DFT results

r2SCAN meta-GGA run on ScMgFe2Ir4 (space group No. 123) finished: maximum magnetic moment on an individual atom = 3.52 μB, net magnetization = 0.91 T, magnitude of the spin polarisation of the Fermi-level density of states = 80 %, ferromagnetic stabilization energy relative to the lowest competing magnetic order = 154 meV per magnetic atom
r2SCAN meta-GGA run on FeGeO3 (space group No. 12) (remark: the magnetic order is undecided) finished: maximum magnetic moment on an individual atom = 3.45 μB, net magnetization = 0.83 T
r2SCAN meta-GGA run on Fe2TaSi (space group No. 225) finished: maximum magnetic moment on an individual atom = 1.34 μB, net magnetization = 0.00 T, magnitude of the spin polarisation of the Fermi-level density of states = 0.00 %, ferromagnetic stabilization energy relative to the lowest competing magnetic order = -93 meV per magnetic atom
r2SCAN meta-GGA run on Mg2CoNiIr2 (space group No. 40) finished: maximum magnetic moment on an individual atom = 1.81 μB, net magnetization = 0.00 T, magnitude of the spin polarisation of the Fermi-level density of states = 0.00 %, ferromagnetic stabilization energy relative to the lowest competing magnetic order = -30 meV per magnetic atom
r2SCAN meta-GGA run on NpHfC2 (space group No. 166) finished: maximum magnetic moment on an individual atom = 2.45 μB, net magnetization = 0.00 T, magnitude of the spin polarisation of the Fermi-level density of states = 0.00 %, ferromagnetic stabilization energy relative to the lowest competing magnetic order = -21 meV per magnetic atom
r2SCAN+U run on SrMnO3 (space group No. 166) finished: maximum magnetic moment on an individual atom = 2.51 μB, net magnetization = 0.00 T, ferromagnetic stabilization energy relative to the lowest competing magnetic order = -80 meV per magnetic atom [lab value: SrMnO3 (cubic, Pm-3m): ordered moment 2.6 μB (for Mn, 77 K)]
r2SCAN+U run on V5O12 (space group P-1) finished: maximum magnetic moment on an individual atom = 0.70 μB, net magnetization = 0.00 T, ferromagnetic stabilization energy relative to the lowest competing magnetic order = -2 meV per magnetic atom
r2SCAN meta-GGA run on EuCu18In9Ga7HfO36 (space group P3m1) (remark: the magnetic order is undecided) finished: maximum magnetic moment on an individual atom = 6.37 μB, net magnetization = 0.08 T, magnitude of the spin polarisation of the Fermi-level density of states = 75 %, ferromagnetic stabilization energy relative to the lowest competing magnetic order = 0.0 meV per magnetic atom
r2SCAN+U run on GdRhTiO5 (space group No. 55) (remark: the magnetic order is undecided) finished: maximum magnetic moment on an individual atom = 6.88 μB, net magnetization = 0.00 T, ferromagnetic stabilization energy relative to the lowest competing magnetic order = -1 meV per magnetic atom
r2SCAN+rVV10 run on CsCuTiTe3 (space group No. 63) finished: maximum magnetic moment on an individual atom = 0.22 μB, net magnetization = 0.00 T, magnitude of the spin polarisation of the Fermi-level density of states = 0.00 %, ferromagnetic stabilization energy relative to the lowest competing magnetic order = -4 meV per magnetic atom
r2SCAN meta-GGA run on Cr3Os2Ag2 (space group I4/mmm) finished: maximum magnetic moment on an individual atom = 2.98 μB, net magnetization = 0.85 T, magnitude of the spin polarisation of the Fermi-level density of states = 27 %, ferromagnetic stabilization energy relative to the lowest competing magnetic order = 6 meV per magnetic atom
r2SCAN meta-GGA run on NiAs-type MnSb finished: maximum magnetic moment on an individual atom = 3.88 μB, net magnetization = 1.00 T, magnitude of the spin polarisation of the Fermi-level density of states = 4 %, ferromagnetic stabilization energy relative to the lowest competing magnetic order = 80 meV per magnetic atom [lab value: ordered moment 3.3 μB (NiAs type, powder, for Mn, 293 K, magnetic form factor extrapolated to zero scattering vector, neutron diffraction), saturation magnetisation 0.892 T (298 K)]